crystal, system, functional, remark, Bader atomic charge q(Mo) in the electronic ground state [e], "Q_Bader of Mo (final state, incl. core-hole charge) [e]"
bare Mo(110), "surface Mo atom (bonded to 10 Mo, and to 2 Cl and P of the adsorbate; 0.3 Å above the adsorbate-free surface's top heavy atom) beside reacted PCl3 (split into P (on Mo) and 3 × Cl (on Mo)), coverage 0.89 per nm²", r²SCAN on r²SCAN+rVV10 geometries, other products may be lower, 0.46, 0.03